First-principles data

Within DFT (r2SCAN), an In atom (bonded to 5 O and 1 H; to 6 O without the defect; 1.97 Å from the defect) at an O vacancy holding one H (charge -1; as H on metal; the missing O was bonded to 4 In; nearest metals In at 2.0 Å, In at 2.1 Å, In at 2.3 Å, In at 2.4 Å and In at 3.8 Å) in amorphous In-Ga oxide (In:Ga = 1:1) (remark: such values missed their lab check, which had only other elements; a learned potential made the glass; it may ionize in a larger cell; metals trap two of the electrons, and in HSE06 such forms are almost never as stable as charge +1) is found to have a ¹¹⁵In nuclear quadrupole coupling constant (C_Q) of -251 MHz and a η (EFG) of 0.61.
Within RPBE, an As dangling bond (backed by one Al, one Ga and one In) near the interface of Al2O3 on As-terminated In0.5Ga0.5As(001) (1.1 Å into the In0.5Ga0.5As from interface 1, the upper As-terminated (001) face of In0.5Ga0.5As against Al2O3, total charge 0, reaction: As-H + H′2 → As-H′ + HH′) (remark: one path at one site in one model; an end point may not be fully relaxed; the path dips below its end; not checked against measurements) is found to have a relative energy of the final state (zero = neutral passivated site alone + H2 gas) of 0.90 eV.
Si-Si bond oxidation by H2O2 in water (silicon cluster model Si(OH)3-Si(SiH3)3) (+3 explicit H₂O, c(etchant) = 1 mol/L, stepwise oxidation, alternative to the most favorable path found) was studied in ωB97M-V/SMD//B3LYP-D4 (remark: this method missed its lab check), where its ΔG‡ at 25 °C (maximum rise in G from the reactants or any prior minimum) equals 94.9 kJ/mol.
Within r2SCAN+rVV10, the reaction Si-Si + H2S → Si-SH + H-Si of one molecule with one Si-Si bond in hydrogenated amorphous Si network (H12Si108) in which 10% of the atoms are H (at one 2.45 Å bond picked for a low product, with the attacked Si bonded to 1 H and 3 Si, and the leaving Si to 4 Si at angles of 109°, 119° and 122° to the bond, with the molecule beside it, before it reacts) (remark: a learned potential made the glass) is found to have a distance d between the Si at the site of attack and the leaving Si of 2.45 angstrom, a Si–S distance (attacked atom to the molecule's S) of 3.98 angstrom, a distance between the S of the molecule and the transferred H of 1.35 angstrom and a leaving Si–transferred H separation of 4.81 angstrom.
an O vacancy near the interface of SiO2 on a Si0.5Ge0.5(001) layer strained to the Si lattice (0.9 Å into the Si0.5Ge0.5 from interface 1, total charge 0, reaction: Si-Si + H2O → Si-OH + H-Si) was studied in RPBE (remark: one path at one site in one model; the bonds that change differ from those named; the reactants have a lower arrangement; not checked against measurements), where its forward energy barrier equals 0.44 eV and its EFS − EIS equals -0.85 eV.
Within RPBE on r2SCAN geometries, chromium diffusion via vacancies in Al3Ru2 [I4/mmm] (replacing aluminum, with an aluminum-site vacancy as its partner) (remark: not checked against measurements) is found to have a vacancy–solute binding energy, positive for attraction of 0.20 eV.
Within one-shot HSE06 on r2SCAN+rVV10 orbitals and geometries, a free-standing (100) film of 6 cation layers cut from polar orthorhombic (Pca21) Hf0.5Zr0.5O2 (polar axis c, Hf and Zr in alternate planes, 1×2 cell, bare, doped with 2 Sc for Hf and 1 O vacancy per 51 Å² cell, dopants in the outermost cation layer at the face with the lower vacuum level before doping) (remark: not checked against measurements) is found to have a ΔE_sol for host + bixbyite Sc2O3 → Sc-doped host + monoclinic HfO2 of -0.006 eV per Sc.
Within r2SCAN-D4/SMD//B3LYP-D4, the aqueous cleavage of the Si-O bond of Si(OSiH3)(CH3)2-OSiH3 (a cluster model of a low-k organosilicate) by F⁻ (3 further explicit waters, etchant at 1 mol/L, associative path) (remark: this method missed its lab check) is found to have a ΔG‡ at 25 °C (maximum rise in G from the reactants or any prior minimum) of 78.7 kJ/mol and a lg(k/s⁻¹) per bond from Eyring theory at 25 °C and c(etchant) = 1 mol/L of -1.0.
substitutional Ti on the Ni sublattice at the Σ7 (321)/[-111] STGB in CsCl-type NiAl (Ni substitutional site, 0.6 Å off the boundary plane, 1 solute/0.92 nm²) was studied in DFT (r2SCAN) (remark: not checked against measurements), where its impurity segregation energy with respect to a substitutional lattice site in bulk NiAl (negative if bound) equals -0.22 eV.
Within hybrid DFT (HSE06), N on B's site in h-BN [P63/mmc] (net spin 0 μB at charge 0 and 1 μB at charge -1) (remark: a lower electronic state was found; the same atoms are lower as another defect; one vibration describes it poorly; from an extrapolated curve; such values missed their lab check) is found to have a dimensionless Huang–Rhys coupling constant S for the defect relaxing in charge state -1 from its charge 0 geometry of 56.
An ordered monolayer of the amine C12H27N (R-NH2 → RNH2*, R = dodecyl) on clean AlN(10-10) (areal density 4.32 nm⁻², 2-molecule supercell) was studied in BEEF-vdW on rev-vdW-DF2 geometries (remark: this kind of calculation missed its lab check; such changes were mostly too negative; protons moved, so the layer isn't quite the equation's product), where its Φ_coated − Φ_uncoated (step in E_vac at zero band bending) equals -0.48 eV.
Lu on Hf's site next to interstitial Cu in monoclinic HfO2 [P21/c] (charge +1, spin 1/2, about C1 symmetry, nucleus: Lu with 7 O at 2.14 to 2.32 Å, part of the defect, 2.99 Å from the atom with the most spin) was studied in r2SCAN on HSE06 geometries (remark: the isotropic part lacks core polarization), where its isotropic ¹⁷⁵Lu hyperfine coupling a equals -9.34 MHz and its anisotropic ¹⁷⁵Lu hyperfine constant b (A∥ = a + 2b) equals 0.42 MHz.
the Ir_6 cluster on α-cristobalite SiO2(101) (2.4 OSiMe3/nm², 2.4 OH/nm²) was studied in r2SCAN+rVV10 (remark: this method missed its lab check; reactions weren't searched for, so a lower one may exist), where its energy of the surface-bond-breaking configuration relative to the lowest-energy intact configuration equals -1.37 eV.
The mean spectrum of 8 random O atoms in amorphous oxide of Ga and Zn in the atomic ratio 5:1 (undefected host, quenched structure no. 4, broadening width 1 eV, energies corrected to reproduce the experimental peak in ZnO) was studied in LAK with a full core hole on r2SCAN geometries (remark: such values missed their lab check; a learned potential made the glass), where its oxygen K-edge XAS onset (0.25 Mb cross-section threshold) equals 532.71 eV, its E_centroid (O K-edge XAS, 528–548 eV) equals 538.83 eV and its energy of the sole O K-edge XANES peak equals 535.1 eV.
Within PBEsol on HSE06 geometries, Sc on Hf's site next to interstitial H in HfZrO4 [Pc] (polar orthorhombic phase, Hf and Zr in alternate (001) planes, charge -1, spin 1/2, about C1 symmetry, nucleus: Zr with 7 O at 2.06 to 2.30 Å, with the most spin) (remark: this charge is never the stable one) is found to have a local spin population from Voronoi analysis of 0.273 electrons.
Within r2SCAN ΔSCF on r2SCAN+rVV10 geometries, a surface P atom (bonded to H and 3 In; 0.4 Å below the adsorbate-free surface's top heavy atom) beside the adsorbed product of the step H2 → H* + H* (H2 dissociates at a bond to H) on bare InP(110) (coverage 0.68 per nm²) (remark: its lab check passed, but had no case like this; the product may have lower forms) is found to have an EB(P 2p3/2) (adsorbate-free surface E_vac = 0, calibrated to one experimental line) of 134.10 eV, a P 2p3/2 chemical shift referenced to the substrate's own P 2p3/2 line of 0.77 eV, an initial-state contribution to the P 2p3/2 core-level shift relative to the substrate peak of 0.30 eV and a final-state relaxation term in BE(P 2p3/2) − BE(substrate P 2p3/2) of 0.47 eV.
Within r2SCAN+rVV10, H-WTe2 (one layer) on a polar CuInP2S6 monolayer substrate (√3×√3 on 1×1 cells, rotated by 30°, the polar layer strained to fit, the polar layer's dipole towards H-WTe2, which lies on its side with the Cu) (remark: not checked against measurements) is found to have a theoretical electronic band gap of 1.06 eV.
Within hybrid DFT (HSE06), the oxygen-cadmium pair (O_P–Cd_Ga) in GaP (charge -1, spin 1/2, about C3v symmetry, nucleus: P with 4 Ga at 2.36 to 2.38 Å, 6.08 Å from the atom with the most spin, mean of 6 alike) (remark: this charge is never the stable one; probably depends on the cell's size; the isotropic part lacks core polarization) is found to have an A_iso(³¹P) of 56.2 MHz and an anisotropic part of the ³¹P hyperfine tensor, (A∥ − a_iso)/2 of 1.74 MHz.
Within RPBE ΔSCF on r2SCAN+rVV10 geometries, a surface Ni atom (bonded to 5 Si, and to C and Ni of the adsorbate; 0.3 Å above the adsorbate-free surface's top heavy atom) beside intact adsorbed Ni(CO)4 on bare NiSi(010), in the setting Pnma, whose b is the shortest axis (coverage 0.89 per nm²) (remark: its lab check passed, but had no case like this; the thin slab distorts; the surface is metastable, as it has a lower form; partly dissociated, with a bond stretched by over 18%; at best metastable, as a reacted form is lower) is found to have a Ni 2p3/2 chemical shift referenced to the substrate's own Ni 2p3/2 line of -0.32 eV.
Within optB88-vdW//rev-vdW-DF2, the reaction Ni(CH2CHCH2)Cp(g) + 5 AlH3(N(CH3)3)(g) → NiAl3(s) + AlH2(CH2CHCH2)(g) + AlCp(g) + 5 N(CH3)3(g) + 13/2 H2(g) (remark: this method missed its lab check, putting depositions too far uphill) is found to have an E_elec(products) − E_elec(reactants) of 0.11 eV, a reaction free energy at 200 °C with each gas at 1 bar of -4.69 eV, a reaction free energy at 300 °C with each gas at 1 bar of -5.61 eV and a reaction free energy at 400 °C with each gas at 1 bar of -6.54 eV.
A surface Pd atom (bonded to H and 9 Pd, and to Ge of the adsorbate; 0.1 Å above the adsorbate-free surface's top heavy atom; one of 3 alike) beside reacted GeH4 (split into GeH (on Pd) and 3 × H (on Pd)) on adsorbate-free Pd(111) (adsorption density 0.95 nm⁻²) was studied in r2SCAN+rVV10 (remark: other products may be lower), where its internuclear distance of the palladium-hydrogen bond equals 1.83 angstrom, its shortest Pd–Pd bond length equals 2.75 angstrom, its largest bond length d(Pd–Pd) equals 2.82 angstrom and its length of the Pd-Ge bond to the adsorbed species equals 2.34 angstrom.
Within collision-limit rate theory on r2SCAN-D4//ωB97X-D3(BJ), the ligand-exchange pathway from HfH3Cl + AlH3 to HfH4 + AlH2Cl in the gas phase (remark: not checked against measurements; no saddle was found, and the real rate may be far lower; the pair may be trapped as a complex) is found to have an upper limit to log₁₀ k at 100 °C (high-pressure limit, k in cm³ molecule⁻¹ s⁻¹) of -18.4, an upper limit to log₁₀ k at 200 °C (high-pressure limit, k in cm³ molecule⁻¹ s⁻¹) of -16.5, an upper limit to log₁₀ k at 300 °C (high-pressure limit, k in cm³ molecule⁻¹ s⁻¹) of -15.2 and an upper limit to log₁₀ k at 400 °C (high-pressure limit, k in cm³ molecule⁻¹ s⁻¹) of -14.3.
AlH2(acac) adsorbed on Al/Cu-terminated η2-CuAl(001) (axes b < c < a) (acac: acetylacetonate) was studied in r2SCAN+rVV10//rev-vdW-DF2 (remark: the same calculation in rev-vdW-DF2 missed its lab check on binding energies), where its Gibbs free energy change on adsorption (harmonic) at 200 °C and 10 Pa equals -1.35 eV, its Gibbs free energy change on adsorption (harmonic) at 300 °C and 10 Pa equals -1.03 eV and its Gibbs free energy change on adsorption (harmonic) at 400 °C and 10 Pa equals -0.70 eV.
Within HISS, interstitial H in amorphous In-Ga-Zn oxide (In:Ga:Zn = 2:3:1) (174-atom sample no. 2, Fermi level at the conduction band minimum, against ½H2) (remark: a learned potential made the glass; not checked against measurements) is found to have a minimum formation energy across sites in the -1 charge state (O–H configuration with two electrons trapped nearby) of -0.36 eV.
the aqueous SiF3-OSi(OH)3 + H3PO4 reaction (Si–O cleavage, SiO2 cluster model) (extra explicit waters: 6, etchant: 1 M, mechanism: associative, path: alternative to the lowest found) was studied in ωB97M-V/SMD//B3LYP-D4 (remark: this method missed its lab check), where its ΔG‡ at 25 °C (maximum rise in G from the reactants or any prior minimum) equals 44.1 kJ/mol.
Within DFT (r2SCAN), interstitial-type O defect near the boundary of non-crystalline HfO2 on non-crystalline InGaZn4O7 (d = 2.4 Å into a-HfO2 (interface 1), coordination 3 Hf + 1 O for charge +2 and 4 Hf for charge -2, Fermi level at the a-InGaZn4O7 valence-band maximum, μ from O2 molecules) (remark: one site in one model; includes a wider rearrangement of the stack; the defect moves or rebonds away from this site; not converged with the cell's size; not checked against measurements) is found to have a defect formation energy in charge state -1 of 2.26 eV and a defect formation energy in charge state -2 of 2.81 eV.
A loss peak (mostly the symmetric N-H stretch of weakly hydrogen-bonded NH2 bonded to Hf and Si) in the infrared difference spectrum (after less before, reacting groups only, field normal to the surface, 20 cm-1 line width) of the step N-HfCl(NH2)2* + NH3 → N-Hf(NH2)3* + HCl (earlier: HfCl4 binds at N-H and loses Cl as HCl, then NH3 replaces the grafted group's Cl with NH2, releasing HCl (twice)) on β-Si3N4(0001) with 6.0 NH2/nm² and 6.0 NH/nm² (slab model with a cell area of 1.5 nm²) was studied in r2SCAN+rVV10 (remark: not checked against measurements; the product may have lower forms), where its decrease in IR intensity per cell (single-line equivalent, matched by peak height) equals 19 km/mol.
the reaction Si3H8* → SiH3SiH2* + SiH3* on Ni-terminated δ-Ni2Si(100) (axes b < a < c) precovered with 5.7 Cl per nm² (periodic surface cell of 1.05 square nanometres) was studied in harmonic transition-state theory on rev-vdW-DF2 (remark: this method missed its lab check on clean surfaces' barriers; an adsorbed state may be short-lived; it may split as it lands; only an estimate, as no saddle converged), where its log10 of the forward rate constant in s⁻¹ at 200 °C equals 4.1, its log10 of the forward rate constant in s⁻¹ at 300 °C equals 5.5 and its log10 of the forward rate constant in s⁻¹ at 400 °C equals 6.5.
a 4-atom Mg cluster on bare rutile TiO2(110) (lowest form found, unreacted with the surface) was studied in r2SCAN+rVV10 (remark: this method missed its lab check; depends on the slab's thickness), where its energy gain per atom on clustering of isolated adatoms (positive if clustering is favourable) equals -0.12 eV, its single-atom removal energy, referenced to an isolated adatom on the surface equals -0.41 eV, its formation energy per atom with respect to bulk metal equals -0.53 eV, its binding energy per atom relative to free atoms (positive = bound) equals 2.35 eV and its binding energy relative to separate adsorbed clusters of 2 and 2 atoms (positive if bound) equals -0.78 eV.
An O atom (in C2F3O2; bonded to C; accepting an H bond from O) of reacted CF3COOH (split into C2F3O2 (on Cu) and H (on O)) on pristine Cu2O(111) (adsorption density 0.81 nm⁻²) was studied in r2SCAN+rVV10 (remark: another termination may be more stable; the surface is metastable, as it has a lower form; includes a rearrangement of the slab; other products may be lower), where its internuclear distance of the oxygen-carbon bond equals 1.24 angstrom, its H···acceptor distance of the hydrogen bond accepted from O equals 1.45 angstrom and its z − z(top heavy atom of the adsorbate-free surface) equals 2.1 angstrom.
The nitrogen-gallium pair (N_As–Ga_As) in AsGa (charge -1, spin 1/2, about C1 symmetry, nucleus: Ga with 1 N at 2.07 Å, 1 Ga at 2.43 Å and 2 As at 2.56 to 2.59 Å, 2.43 Å from the atom with the most spin) was studied in r2SCAN on HSE06 geometries, where its local spin population from Voronoi analysis equals 0.030 electrons.
An In atom (bonded to 5 O at 2.07 to 2.29 Å) in amorphous indium gallium zinc oxide with an atomic ratio of In:Ga:Zn = 3:2:1 (no defects, quench #3) was studied in HSE06 on r2SCAN geometries (remark: such values missed their lab check, which had only other elements; a learned potential made the glass), where its ¹¹⁵In nuclear quadrupole coupling constant (C_Q) equals 231 MHz.